Calculated properties

crystal & space group & case & functional & result \\
\hline
1T-titanium diselenide & - & biaxial ε∥ = +1%, (0001) plane & r²SCAN & DOS within ~0.2 eV of EF 0.217 states/eV per atom; Fermi velocity averaged over the Fermi surface 2.913 10⁵ m/s \\
Y3TiO6 & P-62m & - & LDA & DOS within ~0.2 eV of EF 0.474 states/eV per atom; DOS spin polarization near EF 66.28 %; largest local magnetic moment (spin contribution) 0.641 Bohr magnetons \\
LaYMn2O6 & P-3m1 & - & SevenNet-l3i5 (machine-learned potential) & lowest zone-centre optic mode frequency (negative when imaginary) 83.19 cm-1 \\
Co7AuIn4 & P-6m2 & pressure: 8 GPa & GGA-PBEsol & unit cell dimension a 4.300 angstrom; unit-cell edge length c 10.27 angstrom; density 10.79 g/cm3; mean nearest-neighbor separation 2.448 angstrom; Co-site bond distance averaged over the first neighbor shell 2.720 angstrom \\